First-principles data

We ran TM on a neutral vacant Al site in ZrGaAl2 in P4/mmm, no. 123 (32-atom supercell, referenced to the pure elements) (remark: doubtful: it includes the strain energy of another functional's geometry) and found that its formation energy is 0.86 eV.
When a neutral Nb-on-Mo antisite in Nb2VMo in Fm-3m (32-atom cell, from the pure elements) is calculated with DFT-PBEsol, the formation energy is 0.39 eV.
When a neutral vacant Al site in Zr3Co2PdAl3 in P31m, no. 157 (27-atom supercell, referenced to the pure elements) is calculated with DFT (LDA) (remark: doubtful: it includes the strain energy of another functional's geometry), the formation energy is 2.81 eV.
We ran DFT-HSE06 on a neutral native P interstitial in In2Al5P5As2 in R3m, no. 160 (42-atom supercell, referenced to the pure elements) (remark: doubtful: it includes the strain energy of another functional's geometry) and found that its formation energy is 2.90 eV.
We ran DFT-r2SCAN on a neutral vacant S site (site 2 of 2) in La4PtSeS2 in P2/m, no. 10 (32-atom supercell, referenced to the pure elements) and found that its formation energy is 5.25 eV.
We ran DFT-r2SCAN on a neutral vacant O site (site 1 of 2) in CsCo3O6 in C2/m, no. 12 (30-atom supercell, referenced to the pure elements) and found that its formation energy is 2.67 eV.
When a neutral O interstitial in Sc2Ir2O7 in Fd-3m (44-atom cell, from the pure elements) is calculated with MACE-MPA-0 (machine-learned potential), the formation energy is 0.50 eV.
When a neutral Si-on-Sc antisite defect in Sc2AlSi2 in P4/mbm, no. 127 (30-atom supercell, referenced to the pure elements) is calculated with MACE-MPA-0 (machine-learned potential), the formation energy is 3.21 eV.
We ran DFT-PBEsol on neutral O in an interstitial position in LiYS2 in I4_1/amd, no. 141 (32-atom supercell, referenced to the pure elements) and found that its formation energy is -1.14 eV.
We ran PET-MAD-S 1.6 (machine-learned potential) on a neutral Zn-on-Ca antisite defect (next to 6 Cu and 6 P) in Ca3Cu2Zn2P4 in P-3m1, no. 164 (33-atom supercell, referenced to the pure elements) and found that its formation energy is 3.48 eV.
When a neutral Hf vacancy (site 1 of 2) in TiHf2NbO8 in Cmm2 (24-atom cell, from the pure elements) is calculated with DFT-PBEsol, the formation energy is 9.87 eV.
We ran DFT-PBEsol on a neutral vacant Co site in ScCo2In in P4/mmm, no. 123 (32-atom supercell, referenced to the pure elements) and found that its formation energy is 0.64 eV.
We ran DFT-PBEsol on a neutral vacant In site (site 3 of 4) in In6N5As in Cm, no. 8 (36-atom supercell, referenced to the pure elements) (remark: doubtful: a label or description may not fit the structure that was computed) and found that its formation energy is 1.61 eV.
When a neutral vacant Al site in Ti3Pd4Al in Pmma, no. 51 (32-atom supercell, referenced to the pure elements) is calculated with DFT-r2SCAN, the formation energy is 2.09 eV.
We ran r²SCAN+D4 on a neutral vacant Zn site (site 2 of 4) in Hg2Zn2SeTe3 in Pm, no. 6 (32-atom supercell, referenced to the pure elements) and found that its formation energy is 2.16 eV.
When a neutral vacant Zn site in ordered Mg0.75Zn0.25Ga in P-1, no. 2 (32-atom supercell, referenced to the pure elements) is calculated with DFT-HSE06 (remark: doubtful: it includes the strain energy of another functional's geometry), the formation energy is 0.32 eV.
We ran DFT-HSE06 on a neutral Os-on-Li antisite defect (6-fold site) in Li4OsH6 in R-3c, no. 167 (44-atom supercell, referenced to the pure elements) (remark: doubtful: it includes the strain energy of another functional's geometry) and found that its formation energy is 4.38 eV.
We ran DFT-PBEsol on a neutral Ir-on-Mn antisite defect in TiMnIrSn in F-43m, no. 216 (32-atom supercell, referenced to the pure elements) (remark: doubtful) and found that its formation energy is 0.33 eV.
When neutral Al in an interstitial position in Cd2SnO4 in Pbam, no. 55 (28-atom supercell, referenced to the pure elements) is calculated with SCAN (remark: doubtful: it includes the strain energy of another functional's geometry), the formation energy is 1.15 eV.
We ran DFT-PBEsol on a neutral vacant S site in MgB2S4 in I4/m, no. 87 (56-atom supercell, referenced to the pure elements) and found that its formation energy is 3.20 eV.
We ran MACE-MPA-0 (machine-learned potential) on a neutral V-on-Rh antisite (14-fold site) in Sc2VRh5B2 in P4/mbm (40-atom cell, from the pure elements) and found that its formation energy is 1.14 eV.
When a neutral Si vacancy (next to 4 Hf, 4 Si and 1 Ti) in HfTiNbSi6 in Cm (36-atom cell, from the pure elements) is calculated with DFT-r2SCAN, the formation energy is 1.56 eV.
When neutral H in an interstitial position in ordered W0.5Mo0.5 in P4/nmm, no. 129 (32-site supercell, μ_W at the W-rich limit) is calculated with DFT-HSE06 (remark: doubtful: it includes the strain energy of another functional's geometry), the formation energy is 0.63 eV.
When a neutral vacant N site (site 2 of 4) in Y3Sc4N7 in Immm, no. 71 (28-atom supercell, referenced to the pure elements) is calculated with DFT-HSE06 (remark: doubtful: it includes the strain energy of another functional's geometry), the formation energy is 3.61 eV.
We ran r²SCAN+SOC on a neutral native Ca interstitial in Ca2Pt3AlGe4 in P-4m2, no. 115 (30-atom supercell, referenced to the pure elements) (remark: doubtful: it includes the strain energy of another functional's geometry) and found that its formation energy is 2.48 eV.
When a neutral vacant Si site (site 1 of 7) in GeSi5 in C222, no. 21 (48-site supercell, μ_Si at the Si-rich limit) is calculated with MS-PBEl (remark: doubtful: it includes the strain energy of another functional's geometry), the formation energy is 4.12 eV.
When a neutral vacant Ag site (next to 5 Ag and 7 Cu) in Ag3Cu4 in P1, no. 1 (35-site supercell, μ_Cu at the Cu-rich limit) is calculated with r²SCAN+rVV10+SOC (remark: doubtful: it includes the strain energy of another functional's geometry), the formation energy is 1.44 eV.
When a neutral vacant Cl site in Fr2AgInCl6 in Fm-3m, no. 225 (40-atom supercell, referenced to the pure elements) is calculated with DFT (LDA) (remark: doubtful: it includes the strain energy of another functional's geometry), the formation energy is 2.58 eV.
We ran DFT-r2SCAN on a neutral vacant Ti site (site 1 of 3) in Ti5Ru6Al in Immm, no. 71 (24-atom supercell, referenced to the pure elements) and found that its formation energy is 5.18 eV.
When a neutral Hg-on-Cd antisite (next to 2 Se and 2 Te) in Cd2HgSe2Te in Cm (36-atom cell, from the pure elements) is calculated with DFT-PBEsol, the formation energy is 0.59 eV.
When a neutral Zn-on-Pd antisite defect (site 2 of 4) in Ta2Pd9Zn in P4/mmm, no. 123 (24-atom supercell, referenced to the pure elements) is calculated with MACE-MPA-0 (machine-learned potential), the formation energy is 0.82 eV.
We ran DFT-HSE06 on a neutral Y vacancy in YAuBi2 in C2/m (32-atom cell, from the pure elements) (remark: doubtful: it includes the strain energy of another functional's geometry) and found that its formation energy is 2.80 eV.